Q: What does SevenNet-0 (machine-learned potential) give for Mg<sub>2</sub>CdZnO<sub>4</sub> (P-4m2)?
A: The average volume per atom is 13.4 Å^3/atom.

Task: estimate the DFT-PBEsol result for ordered LiCl<sub>0.75</sub>Br<sub>0.25</sub> (Pm-3m).
Answer: ⟨ε<sub>∞</sub>⟩ 3.186, isotropically averaged refractive index n(λ → ∞) 1.785 and linear birefringence (e-ray index minus o-ray index) 0.000